Computed values

r²SCAN run on Sc2InO in R-3m finished: volume = 16.9 Å³ per atom
PBEsol run on GaAl2As3 in P3m1 finished: volume = 22.9 Å³ per atom